Computed values

Calculations on the etch step (*O)3Si(CF3) + HF(g) + H2O(g) → (*O)2SiF(CF3) + *OH + H2O(g) (HF breaking the Si-O back bond, with H2O as the proton's relay) on OH-terminated SiO2(101) (α-cristobalite, single silanols, 4.9 OH nm⁻²) (supercell cross-section 1.63 nm²) with rev-vdW-DF2//r²SCAN+rVV10 (remark: not checked against measurements) yield a co-adsorption energy of both molecules before reaction (negative if bound) of -1.31 eV, a reaction energy (from the separated reactants to the separated products) of 0.99 eV and a reaction energy (from the separated reactants to the separated products, at the best site found) of -0.39 eV. With HSE06-D3(BJ)//r²SCAN+rVV10, we obtain for the etch step (*Si)2(*SiH)SiH + H2O(g) + H2O(g) → (*Si)2SiH(OH) + *SiH2 + H2O(g) (H2O breaking the Si-Si dimer bond, with a second H2O as the proton's relay) on Si(100)-(2×1), with one H on each dimer atom (1.18 nm² cell) (remark: not checked against measurements) a co-adsorption energy of both molecules before reaction (negative if bound) of -0.51 eV, a reaction energy (from the separated reactants to the separated products) of -0.67 eV, a reaction energy (from the separated reactants to the separated products, at the best site found) of -0.72 eV, a reaction energy (from the separated reactants to the adsorbed products, before desorption) of -0.96 eV and a desorption energy of the gaseous product of 0.29 eV.